DFT results

Task: estimate the r²SCAN result for a Hf–vacancy defect pair (HfAl–VAl) in sapphire (Al$_2$O$_3$) (defect charge of -2) (remark: such values missed their lab check, which had only other elements).
Answer: defect-induced change in the 2p binding energy of one aluminum atom 0.9 Å from the center of the defect (initial-state model, relative to the perfect crystal) -0.64 eV, defect-induced change in the 2p binding energy of one aluminum atom 3.9 Å from the center of the defect (initial-state model, relative to the perfect crystal) -1.15 eV, defect-induced change in the 2p binding energy of one aluminum atom 4.9 Å from the center of the defect (initial-state model, relative to the perfect crystal) -1.00 eV and defect-induced change in the 2p binding energy of one aluminum atom 5.0 Å from the center of the defect (initial-state model, relative to the perfect crystal) -1.40 eV